We ran r²SCAN on Hf2 Pd1 Si2 (space group C2/m, No. 12) and found that its electronic DOS in a window of about ±0.2 eV centered on the Fermi energy is 0.374 states/eV per atom, its Voigt–Reuss–Hill shear modulus is 86.86 GPa, its E<sub>VRH</sub> is 222.9 GPa, its polycrystalline Poisson's ratio ν (Hill average) is 0.283, its longitudinal sound speed in the polycrystalline material is 5.250 km s⁻¹ and its v<sub>t</sub> (polycrystal) is 2.887 km s⁻¹. We ran PBEsol+U+SOC on K1 Mn1 O1 Se1 (space group P4/nmm, No. 129) (remark: not the ground state) and found that its electronic DOS in a window of about ±0.2 eV centered on the Fermi energy is 0.514 states/eV per atom, its largest on-site spin moment is 4.338 Bohr magnetons and its maximum absolute m<sub>orb</sub> over all atomic sites is 0.047 Bohr magnetons. When Ir1 Mo1 Nb2 (space group P4/mmm, No. 123) is calculated with LAK, the electronic DOS in a window of about ±0.2 eV centered on the Fermi energy is 0.698 states/eV per atom and the ⟨v<sub>F</sub>⟩ is 4.334 10⁵ m/s. We ran r²SCAN on Au5 Pb1 Zn4 (space group P4/mmm, No. 123) and found that its electronic DOS in a window of about ±0.2 eV centered on the Fermi energy is 0.264 states/eV per atom. When Bi4 Sb1 Y5 (space group I4/m, No. 87) is calculated with HSE, the electronic DOS in a window of about ±0.2 eV centered on the Fermi energy is 0.098 states/eV per atom. We ran r²SCAN on beta1-Cu<sub>3</sub>Al (space group Fm-3m, No. 225) (+1.5% equibiaxial strain in (110), other strain components zero) and found that its electronic DOS in a window of about ±0.2 eV centered on the Fermi energy is 0.259 states/eV per atom, its ⟨v<sub>F</sub>⟩ is 12.20 10⁵ m/s, its ΔE vs. the undeformed cell is 5.470 meV atom⁻¹ and its mean in-plane stress (negative in compression) is 5.025 GPa. When Ag7 Al1 (space group P-1, No. 2) is calculated with MS-B86bl, the electronic DOS in a window of about ±0.2 eV centered on the Fermi energy is 0.273 states/eV per atom. When Cd3 Ni4 Si1 (space group P4/mmm, No. 123) (under an applied pressure of 9 GPa) is calculated with GAM, the electronic DOS in a window of about ±0.2 eV centered on the Fermi energy is 0.411 states/eV per atom.